Calculated properties

ordered HgTe0.5Se0.5 (P-4m2, #115) | DFT (PBE) (remark: doubtful) | Hill-averaged shear modulus GH 11.70 GPa | VRH Young's modulus 31.81 GPa | ν (Hill average) 0.360 | longitudinal wave velocity of the polycrystalline aggregate 2.672 km/s | speed of sound (shear waves, polycrystal) 1.250 km/s | Debye temperature from elastic constants 129.7 K
W(111) slab (Im-3m, #229), 6.4 Å film | DFT (PBE) | electron work function 4.06 eV; vs measured: work function 4.44 eV (single crystal, (111) face, recommended from several methods)
HfMoP (P-62m) | DFT (PBEsol) (remark: doubtful) | DOS near EF (about ±0.2 eV) 0.355 states/eV per atom
SnGe2SiO8 (Pm) | DFT (PBE) | mean atomic volume 10.1 A^3/atom
K3AuSi4 (Pmmn, #59) | PET-MAD-S 1.6 (machine-learned potential) | mean atomic volume 29.1 A^3/atom
rock-salt InP(001) slab, 10.9 Å film | DFT (PBE) | theoretical energy gap 0.00 eV; vs measured: InP (phase not stated): band gap 1.35 eV (direct, unstrained)
ordered Ba0.5Sr0.5Si2(100) slab (I-4m2, #119), 4.5 Å film | WC | DOS near EF (about ±0.2 eV) 0.532 states/eV per atom
GaAlP2 (R3m) | RPBE (remark: doubtful: it includes the strain energy of another functional's geometry) | formation energy -0.52 eV per atom
GaS, As_S in a sheet, under +1.2% of biaxial strain in its plane, 12.5% As | DFT (PBE) | CBM depth below vacuum 5.70 eV
alpha-cristobalite SiO2 (P41212), neutral Si vacancy, 24-atom cell, Si-rich | RPBE (remark: doubtful: it includes the strain energy of another functional's geometry) | E_f 15.25 eV
MgCdSn2O6 (Cm, #8) | DFT (PBE) (remark: doubtful) | static dielectric constant ε0 11.5
CuAl3 (Pm-3m, #221) | EAM (force field) | mean atomic volume 15.6 A^3/atom
loellingite FeAs2, Mn_Fe, 1 in 8 | DFT (LDA) | total spin magnetic moment of the cell 1 Bohr magnetons | highest spin magnetic moment among all atomic sites 0.989 Bohr magnetons
In2GaAl2As5(11-20) slab (R3m, #160), 4.1 Å film | DFT (PBEsol) | CBM depth below vacuum 3.72 eV
ThCu2Si2(100) slab (I4/mmm, #139), 8.2 Å film | DFT (r2SCAN) | DOS near EF (about ±0.2 eV) 0.436 states/eV per atom
Al2InGa3AsN5 (P3, #143) | DFT (PBEsol) | electron effective mass m* 0.16 m0
ordered CdTe0.375Se0.625 (Cm, #8) | bond-order (force field) | mean atomic volume 29.8 A^3/atom
InAl3C3 (P-6m2, #187), Tl_In, 1 in 4 | DFT (LDA) | substitutional energy 0.43 eV
Pt2S2TeSe, 2D sheet | HSE06@PBE | theoretical energy gap 1.68 eV
Ga3Al3Sb2P4 (Cm) | PET-OMAD-S (machine-learned potential) | Hill-averaged shear modulus GH 37.90 GPa | VRH Young's modulus 96.05 GPa | frequency of the highest optical mode at Γ in the computed cell 425.6 cm⁻¹ | mixing energy relative to GaAlP2 and GaAlSb2 in the Cm structure 24.33 meV per atom | ν (Hill average) 0.267 | theoretical Vickers hardness (Hv, empirical model) 5.723 GPa
ordered InAs0.25P0.75 (Amm2, #38) | DFT (PBE) | formation energy -0.22 eV per atom
chalcopyrite CuGaS2(110) slab, 7.5 Å film | WC | theoretical energy gap 1.46 eV; vs measured: bulk CuGaS2 (chalcopyrite, I-42d): band gap 2.53 eV (298 K, direct)
Al4As3F3 (Cm) | PET-MAD-S 1.6 (machine-learned potential) (remark: without LO-TO splitting) | highest optical phonon frequency at Γ 688 cm⁻¹
AuCd3(111) slab (Pm-3m, #221), 7.4 Å film | DFT (PBEsol) | average distance from each atom to its closest neighbor 2.971 Å | geometric slab thickness excluding atomic radii 5.264 Å | smallest interatomic separation 2.959 Å